First-principles data

| crystal | symmetry | theory | result |
|---|---|---|---|
| C9H11NO6S | #2 | r²SCAN+rVV10 | B0 16 GPa |
| CaRhPt2B | #123 | DFT-r2SCAN | EFG tensor eigenvalue Vzz for Ca -0.06 ×10²¹ V/m²; (Vxx − Vyy)/Vzz at the Ca site 0.00; Ca quadrupolar coupling constant CQ (absolute value) 0.056 MHz; highest Ca NQR frequency 0.012 MHz; EFG tensor eigenvalue Vzz for Rh 1.44 ×10²¹ V/m²; (Vxx − Vyy)/Vzz at the Rh site 0.00 |
| K2RhS2 | #71 | DFT-r2SCAN | magnetic moment per atom 0.00 Bohr magnetons per atom |
| KHg2F7 | #65 | DFT-r2SCAN | magnetic moment per atom 0.12 Bohr magnetons per atom |
| PdAl6Si2 | #189 | DFT-r2SCAN | E_form -0.13 eV/atom |
| Ba2NiPdIn4 | Amm2 | DFT-r2SCAN | CIE 1976 lightness 74; CIELAB red-green coordinate a* 0.00; colour coordinate b* 0.00; CIELAB chroma C* 0.00 |
| CoGaAlS4 | P4122 | DFT-r2SCAN | band gap pressure coefficient -29.9 meV/GPa; calculated hydrostatic deformation potential of the gap (dE_g/dlnV) 2.83 eV; calculated volume deformation potential of the minimum direct band gap 2.87 eV; volume dependence of the magnetic moment, ∂ln m/∂ln V 0.19; bulk modulus 94.6 GPa |
| TlNiRuCl6 | #149 | r²SCAN+U+rVV10 shifted to the HSE06 gap | long-wavelength refractive index 2.02; ε_inf 4.07; real part of the complex refractive index at 589 nm 2.30; static electronic birefringence 0.054; birefringence at 589 nm 0.170; direct optical absorption onset E_onset at 1 μm⁻¹ 2.06 eV |
| Ag2MgO4 | I41/a | DFT-r2SCAN | effective hole mass parallel to the ab plane 4.2 m0; hole mass parallel to the c-axis 16 m0 |
| BaNiSn2 | #65 | DFT-r2SCAN | Bader volume averaged over Ba sites 27.1 Å3; Bader volume averaged over Ni sites 17.1 Å3; Bader volume averaged over Sn sites 30.7 Å3 |
| SrAg2MgF6 | #14 | DFT-r2SCAN | r2SCAN Eg w/o SOC 2.68 eV |
| Hf2ZnC | #166 | DFT-r2SCAN | volume 16.0 Å³ per atom |
| tetragonal Sr2MgMoO6 | - | DFT-r2SCAN | avg. Bader charge (Sr) 1.64 e; avg. Bader charge (Mg) 1.76 e; avg. Bader charge (Mo) 2.87 e; avg. Bader charge (O) -1.32 e |
| CaPt2Zn5 | #71 | DFT-r2SCAN | stiffness coefficient c44 18.4 GPa; stiffness coefficient c55 31.3 GPa; stiffness coefficient c66 31.3 GPa |
| MgRh3Zn4 | #123 | DFT-r2SCAN | E_form -0.45 eV/atom |
| CaRu2GeAs | I4mm | DFT-r2SCAN | plasma frequency ωp 3.72 eV; square root of the mean-square Fermi velocity 4.16 ×10⁵ m/s; λ × ρ0 16.1 ×10⁻¹⁶ Ω m²; minimum unscreened plasma frequency 3.49 eV; maximum Drude plasma frequency 4.13 eV; ρλ along the most favorable axis 12.5 ×10⁻¹⁶ Ω m² |